Simulation summary

[HSE06 on r2SCAN geometries] GaAs (F-43m), coherent twin boundary on (111), a rotation twin, under 2% compressive biaxial strain in the plane, repeated every 36 Å (remark: not checked against measurements): calculated band gap of the unfaulted crystal = 1.505 eV
[TASK on r2SCAN geometries] BAs (F-43m), intrinsic stacking fault on (111), under 2% compressive biaxial strain in the plane, repeated every 47 Å (remark: not checked against measurements): calculated band gap of the unfaulted crystal = 1.427 eV